Calculated properties

We ran vdW-DF2 on monoclinic La4Ir2Rh(110) surface (space group C2/m) (thickness t = 12.2 Å) and found that its density of states within about 0.2 eV of the Fermi level is 0.709 states/eV per atom.
We ran DFT-r2SCAN on hexagonal YRu2(10-10) surface (space group P6_3/mmc) (thickness t = 13.5 Å) and found that its density of states within about 0.2 eV of the Fermi level is 1.173 states/eV per atom.
When orthorhombic Pd3Te2 (space group Ibam) is calculated with DFT-r2SCAN, the density of states within about 0.2 eV of the Fermi level is 0.567 states/eV per atom.
When the (110) surface of bcc Fe (space group Im-3m) (7.9 Å film) is calculated with DFT (LDA), the density of states within about 0.2 eV of the Fermi level is 1.263 states/eV per atom, the spin polarisation near the Fermi level is 21.82 %, the largest spin moment on one atom is 2.190 μB, the magnetocrystalline anisotropy (positive for an easy axis) is 0.117 meV/atom, the magnetocrystalline anisotropy per area of the film (positive for an easy axis) is 1.402 mJ/m² and the orbital moment of the most magnetic element is 0.044 μB.
When trigonal EuAl2Ge2(11-20) surface (space group P-3m1) (thickness t = 6.3 Å) is calculated with DFT-PBEsol, the density of states within about 0.2 eV of the Fermi level is 1.084 states/eV per atom, the spin polarisation near the Fermi level is 77.03 % and the largest spin moment on one atom is 6.819 μB.
When the (10-10) surface of ScAg3Zn2 (space group P63/mmc) (3.9 Å film) is calculated with DFT-PBEsol (remark: doubtful), the density of states within about 0.2 eV of the Fermi level is 0.614 states/eV per atom.
We ran DFT-HSE06 on a thin film exposing the (110) face of Ca2YZn3 (roughly 8 Å in thickness, outermost Ca sites occupied by Ba) (remark: doubtful) and found that its density of states within about 0.2 eV of the Fermi level is 0.586 states/eV per atom.
We ran DFT-r2SCAN on a (100) film of Nb4SiBi2 (about 10 Å thick (on the ordered crystal's own axes)) and found that its density of states within about 0.2 eV of the Fermi level is 0.719 states/eV per atom.
We ran SCAN+rVV10 on a (101)-oriented surface of tetragonal CrSi (chromium monosilicide) (space group P4/nmm) (thickness t = 10.3 Å) and found that its density of states within about 0.2 eV of the Fermi level is 0.393 states/eV per atom.
When MgVRu2 (space group P4/mmm) is calculated with DFT-HSE06, the density of states within about 0.2 eV of the Fermi level is 0.454 states/eV per atom and the mean Fermi velocity is 5.245 10⁵ m/s.
We ran rMS-RPBEl on trigonal Zr3RuRh2 (space group P-3m1) and found that its density of states within about 0.2 eV of the Fermi level is 0.884 states/eV per atom.
We ran DFT-PBEsol on hexagonal Pd5Zn(10-10) surface (space group P-62m) (thickness t = 4.1 Å) and found that its density of states within about 0.2 eV of the Fermi level is 1.815 states/eV per atom.
When the (110) surface of Sc5Co4Sn (space group P4/mmm) (8.7 Å film) is calculated with DFT-PBEsol, the density of states within about 0.2 eV of the Fermi level is 0.946 states/eV per atom and the spin polarisation near the Fermi level is -4.96 %.
When tetragonal CaZrP(100) surface (space group P4/nmm) (thickness t = 6.2 Å) is calculated with MGGAC, the density of states within about 0.2 eV of the Fermi level is 0.790 states/eV per atom.
When rhombohedral CoNi3Cu4 (space group R3m) is calculated with DFT-PBEsol, the density of states within about 0.2 eV of the Fermi level is 0.989 states/eV per atom, the spin polarisation near the Fermi level is -53.58 % and the largest spin moment on one atom is 1.604 μB.
When monoclinic SrMg3Cu(001) surface (space group P2_1/m) (thickness t = 13.7 Å) is calculated with DFT-HSE06, the density of states within about 0.2 eV of the Fermi level is 0.568 states/eV per atom.